Simulation summary

Task: estimate the PET-MAD-S 1.6 (machine-learned potential) result for CdPbF₄ (space group No. 166).
Answer: formation energy -2.5 eV atom⁻¹